Calculated properties

[r2SCAN+rVV10] atomic F adsorbed on α-cristobalite SiO2(101) with 4.9 Si-CH3 per nm², coverage of 0.61 nm⁻² (remark: not checked against measurements; at best metastable, as a reacted form is lower in r2SCAN+rVV10; a bond of the surface opens): adsorption energy, defined as E(adsorbate/surface) − E(surface) − E(free adsorbate) = -0.82 eV, adsorption energy referenced to half a gas-phase F2 molecule = 0.04 eV